Within HSE06 on r2SCAN+rVV10 geometries, polar orthorhombic (Pca21) ZrO2 with Ga on 6.25% of the cation sites and compensating vacancies on 1.56% of the O sites ((001) film, εxx = εyy = +2%, single SQS cell (Zr30Ga2O63)) (remark: not checked against measurements) is found to have a calculated band gap (counting any defect levels) of 5.04 eV. Within ωB97X-D3(BJ), the gas-phase oxidative addition IrCl(CO)3 + CH3CH2I → Ir(C2H5)ClI(CO)3 is found to have an activation entropy at 298 K and 1 bar (from separated reactants, singlet path) of -173.6 J/(mol K) and a zero-point contribution to the activation enthalpy (from separated reactants, singlet path) of -1.9 kJ/mol. cyclo-C(CH)CHCHCHCH_ads at the Ir(100) surface was studied in RPBE//rev-vdW-DF2 (remark: the same calculation in rev-vdW-DF2 missed its lab check), where its formation energy (against CH4(g) and H2(g)) equals 6.55 eV. A free-standing 1.18 nm diameter [110] nanowire of Al3Os2 (space group I4/mmm, No. 139) (wire stoichiometry Al21Os14, 35 atoms in the 1D unit cell) was studied in DFT-r2SCAN (remark: partly reconstructed from the ideal cut; magnetic here, unlike the bulk, perhaps spuriously), where its mean change in bond length on relaxing from the ideal cut equals -1.0 % and its largest distance between nuclei across the wire equals 10.9 Å. An ordered monolayer of the phosphonic acid C6H2F5O3P (R-PO(OH)2 → RPO3H* + ½ H2, R = pentafluorophenyl) on clean W(110) (2.83 × 10¹⁴ molecules/cm², 1 per cell) was studied in BEEF-vdW on rev-vdW-DF2 geometries (remark: this kind of calculation missed its lab check; such changes were mostly too negative), where its change in work function on coating equals -0.97 eV. Within B3LYP-D4/C-PCM, the second transition state in the aqueous cleavage of the B-O bond of BF2-OSi(OH)3 (a cluster model of borosilicate glass) by HF2⁻ with NH4⁺ (3 further explicit waters, etchant at 1 mol/L, its parts already together, associative path; at this point: H transfer) is found to have a B-O distance (bond to the leaving group) of 1.544 Å and a magnitude of the imaginary frequency of 104 cm-1. Within r2SCAN ΔSCF on r2SCAN+rVV10 geometries, a surface Zr atom (bonded to 6 O, and to N of the adsorbate; 0.8 Å below the adsorbate-free surface's top heavy atom; one of 2 alike) beside intact adsorbed Zr(NEtMe)4 on bare monoclinic ZrO2(-111) (coverage 0.75 per nm²) (remark: its lab check passed, but had no case like this; its calibration, in a metal, may not carry over; less sure for a transition metal in a compound) is found to have a core-level Zr 3d5/2 binding energy (from the vacuum level of the adsorbate-free surface, calibrated to one measured line) of 186.44 eV. rearranged bare-surface C54-TiSi2(001) with 5.1 Br atoms per nm² adsorbed (simulation cell with a 1.57 nm² cross-section parallel to the surface) was studied in r2SCAN+rVV10 (remark: a rebuilt layer, which a real surface needn't reach; from a provisional projection), where its mean ICOHP of the intact back bonds to Si, Ti before the modification (surface Ti bonded to 1 Br of the added atoms) equals -1.90 eV and its mean ICOHP of the intact back bonds to Si, Ti after the modification (surface Ti bonded to 1 Br of the added atoms) equals -1.47 eV.